zinc-blende Si0.5Ge0.5(110) slab, H-terminated 9.9 Å slab | PBE | E_vac − E_CBM: 3.42 eV